We ran HSE on calcium gold oxide (CaAu<sub>2</sub>O<sub>4</sub>) [I4<sub>1</sub>/a] and found that its theoretical direct gap E<sub>g</sub>,dir is 3.335 eV.